{"formula": "α-cristobalite SiO2(101) with 4.9 single silanols per nm²", "case": "surface O atom (bonded to Si, and to Ru of the adsorbate; accepting an H bond from O; 0.4 Å below the adsorbate-free surface's top heavy atom) beside the adsorbed product of the step O-H* + RuCpEt(CO)2 → O-Ru(C5H5)(CO)2* + C2H6, coverage 0.61 per nm²", "xc": "PBEsol ΔSCF on r2SCAN+rVV10 geometries", "remark": "its lab check passed, but had no case like this; the product may have lower forms", "O 1s binding energy (referenced to the vacuum level of the adsorbate-free surface, calibrated to one measured line) [eV]": 536.32, "O 1s core-level shift with respect to the substrate line [eV]": -1.62}